DFT results

DFT (PBE) predicts that Ga2Mn15Pr2 (No. 166) has a volume of 14 Å³ per atom.